Ta$_{4}$Ru$_{2}$NiPdSn$_{4}$ (I-4) / r2SCAN / transverse speed of sound in a polycrystal: 2.582 km/s / elastic Debye temperature: 321.0 K
BaCu$_{2}$GaS$_{4}$ (I-42m), (100)-oriented surface, slab thickness = 6.3 Å / PBEsol / density of states within about 0.2 eV of the Fermi level: 0.771 states/eV per atom